At the r2SCAN+rVV10 shifted to the HSE06 gap level, TeS2 (tellurium disulfide) (P-3m1) shows a calculated onset energy in excess of the band gap Eg of 0.48 eV, a direct absorption onset at α = 10 μm⁻¹ of 1.64 eV, a coefficient of direct absorption for 589 nm light of 29 per μm and a photovoltaic efficiency limit of a 0.5 μm film from direct optical transitions of 16.4 %. At the r2SCAN shifted to the HSE06 gap level, IrKAsO6 (P312) shows a calculated onset energy in excess of the band gap Eg of 0.02 eV, a direct absorption onset at α = 10 μm⁻¹ of 1.92 eV, a coefficient of direct absorption for 589 nm light of 11 per μm and a photovoltaic efficiency limit of a 0.5 μm film from direct optical transitions of 29.6 %. At the r2SCAN shifted to the HSE06 gap level, CrSr3N4 (Pnma) shows a calculated onset energy in excess of the band gap Eg of 0.23 eV, a direct absorption onset at α = 10 μm⁻¹ of 3.17 eV, a coefficient of direct absorption for 589 nm light of 0.00 per μm and a photovoltaic efficiency limit of a 0.5 μm film from direct optical transitions of 5.4 %. At the r2SCAN shifted to the HSE06 gap level, BaSrSi4 (Pnma) shows a calculated onset energy in excess of the band gap Eg of 0.13 eV, a direct absorption onset at α = 10 μm⁻¹ of 1.75 eV, a coefficient of direct absorption for 589 nm light of 19 per μm and a photovoltaic efficiency limit of a 0.5 μm film from direct optical transitions of 29.1 %. According to r2SCAN shifted to the HSE06 gap+SOC, AlBiS3 (Ama2) has a calculated onset energy in excess of the band gap Eg of 0.31 eV, a direct absorption onset at α = 10 μm⁻¹ of 2.62 eV, a coefficient of direct absorption for 589 nm light of 0.00 per μm and a photovoltaic efficiency limit of a 0.5 μm film from direct optical transitions of 12.7 %. At the r2SCAN+rVV10 shifted to the HSE06 gap level, CsTeSe3 (P21/c) shows a calculated onset energy in excess of the band gap Eg of 0.40 eV, a direct absorption onset at α = 10 μm⁻¹ of 1.87 eV, a coefficient of direct absorption for 589 nm light of 13 per μm and a photovoltaic efficiency limit of a 0.5 μm film from direct optical transitions of 21.2 %. At the r2SCAN+rVV10 shifted to the HSE06 gap level, HgCaSrP2 (Cmc21) shows a calculated onset energy in excess of the band gap Eg of 0.25 eV, a direct absorption onset at α = 10 μm⁻¹ of 2.20 eV, a coefficient of direct absorption for 589 nm light of 6.7 per μm and a photovoltaic efficiency limit of a 0.5 μm film from direct optical transitions of 26.0 %. At the r2SCAN+rVV10 shifted to the HSE06 gap level, ordered AuInSe1.5S0.5 (C2) shows a calculated onset energy in excess of the band gap Eg of 0.21 eV, a direct absorption onset at α = 10 μm⁻¹ of 2.69 eV, a coefficient of direct absorption for 589 nm light of 0.00 per μm and a photovoltaic efficiency limit of a 0.5 μm film from direct optical transitions of 15.8 %.